Simulation summary

Calculations on Ni4MnCu3 [I4/mmm, tetragonal] with PBE yield a magnetization M of 0.61 μB per atom.